Cd3 Hg1 Se1 Te3 (space group R3m, rhombohedral)
functional: DFT-r2SCAN
ΔEf: -0.5 eV/atom

Sc2GeO (space group P63/mmc)
functional: DFT-r2SCAN
ΔEf: -1.9 eV/atom

ScHfIrAg (space group F-43m)
functional: DFT-PBEsol
ΔEf: -0.6 eV/atom

Ba1 Sn2 (space group Fd-3m, cubic)
functional: DFT-HSE06
remark: doubtful: it includes the strain energy of another functional's geometry
ΔEf: -0.6 eV/atom

Bi1 Cu1 Ge1 (space group P3m1, trigonal)
functional: AM05
remark: doubtful: it includes the strain energy of another functional's geometry
ΔEf: 0.2 eV/atom

Ge3 Rh1 Sr1 (space group I4mm, tetragonal)
functional: DFT-r2SCAN
ΔEf: -0.6 eV/atom

C3 Ca3 Se1 (space group P-6m2, hexagonal)
functional: DFT (LDA)
ΔEf: -0.6 eV/atom

Ge1 P4 Si1 Zn2 (space group I-42m, tetragonal)
functional: PET-OMat-S (machine-learned potential)
ΔEf: -0.2 eV/atom